r²SCAN+D3(BJ) run on H4SnP2F2 (C2/m), -3% biaxial strain in the (001) plane finished: min. optical phonon freq. at Γ (imag. as negative) = 59.89 cm-1
r2SCAN meta-GGA run on BeCuGaS3 (Cm), on the lattice of BeCuGaSe3 finished: min. optical phonon freq. at Γ (imag. as negative) = 37.13 cm-1
rVV10 run on Ge2BiSbSe5 (R3m) finished: min. optical phonon freq. at Γ (imag. as negative) = 24.10 cm-1
DFT (PBEsol) run on Na2MgC2O6 (R-3) finished: min. optical phonon freq. at Γ (imag. as negative) = 96.10 cm-1, lattice thermal conductivity at room temperature, averaged over x, y and z = 2.904 W/mK, 300 K lattice thermal conductivity (LTC) transverse to the c axis = 3.202 W/mK, lattice contribution to the c-axis thermal conductivity at room temperature = 2.307 W/mK, mean κ_lat of the monoisotopic crystal at room temperature = 2.910 W/mK
DFT-LDA run on TaO (R-3m), at 16 GPa finished: min. optical phonon freq. at Γ (imag. as negative) = 254.3 cm-1
EAM (force field) run on WCuNi2 (I-4m2) (remark: doubtful: it relaxed to a cell whose proportions differ from the given one's by over 8%) finished: min. optical phonon freq. at Γ (imag. as negative) = 124.0 cm-1
HSE06 hybrid DFT run on LiSi2Sb3 (Imm2) finished: min. optical phonon freq. at Γ (imag. as negative) = 19.55 cm-1
DFT (PBEsol) run on 2H-BaNiO3 (P63/mmc), -1.5% biaxial strain in the (10-10) plane finished: min. optical phonon freq. at Γ (imag. as negative) = 31.00 cm-1
DFT-LDA run on CsSnCl3 (I4/mcm) finished: min. optical phonon freq. at Γ (imag. as negative) = -29.40 cm-1
PET-OMat-S+D3(BJ) (machine-learned potential) run on InGaS2 (R3m), +1% uniaxial strain along [0001] finished: min. optical phonon freq. at Γ (imag. as negative) = 22.37 cm-1
r2SCAN meta-GGA run on ZrTe (P-6m2), +1.6% biaxial strain in the (10-10) plane finished: min. optical phonon freq. at Γ (imag. as negative) = 185.4 cm-1
PET-OMat-S (machine-learned potential) run on Fe3InAl2 (P4/mmm) finished: min. optical phonon freq. at Γ (imag. as negative) = 93.05 cm-1
DFT-LDA run on TlTeH (P-1), +1.6% biaxial strain in the (100) plane (remark: doubtful: the result may have an error that comes from the set-up or the analysis) finished: min. optical phonon freq. at Γ (imag. as negative) = -179.6 cm-1
PET-OMAD-S (machine-learned potential) run on SnPbGe4S2Te4 (Cm) finished: min. optical phonon freq. at Γ (imag. as negative) = 42.05 cm-1
HSE06 hybrid DFT run on Sc4Au3In (R-3m) finished: min. optical phonon freq. at Γ (imag. as negative) = 19.74 cm-1
PET-OMat-S (machine-learned potential) run on Ga3AlP3Sb (R3m), on the lattice of Ga3AlAs3Sb finished: min. optical phonon freq. at Γ (imag. as negative) = 50.11 cm-1
r2SCAN meta-GGA run on Ag6Si (C2/m) finished: min. optical phonon freq. at Γ (imag. as negative) = 67.33 cm-1
DFT-LDA run on Ti2GeAsTe2 (P-4m2), on the lattice of Ti2SiAsTe2 finished: min. optical phonon freq. at Γ (imag. as negative) = 72.76 cm-1
GFN1-xTB (tight binding) run on SnSi2Ge3 (I-4m2) finished: min. optical phonon freq. at Γ (imag. as negative) = 45.95 cm-1
r2SCAN meta-GGA run on BaHgO2 (P63/mmc) finished: min. optical phonon freq. at Γ (imag. as negative) = 18.52 cm-1, orientationally averaged electronic relative permittivity ε_r,∞ = 3.424, static refractive index n(0) averaged over directions = 1.850
SevenNet-0 (machine-learned potential) run on In3GaP3As (Amm2), +3% biaxial strain in the (001) plane, other dimensions held finished: min. optical phonon freq. at Γ (imag. as negative) = 62.97 cm-1
DFT (PBEsol) run on rhombohedral LaCuO3, -1.5% biaxial strain in the (10-10) plane finished: min. optical phonon freq. at Γ (imag. as negative) = 72.56 cm-1
MACE-MPA-0 (machine-learned potential) run on Cu2AlBiO6 (R3) finished: min. optical phonon freq. at Γ (imag. as negative) = 106.0 cm-1
r2SCAN meta-GGA run on TiO2 (C2/m) finished: min. optical phonon freq. at Γ (imag. as negative) = 139.3 cm-1